Simulation summary

tetragonal O4TiV [I-4m2], F222 before optimization
functional: PBEsol
volume: 11 Å³ per atom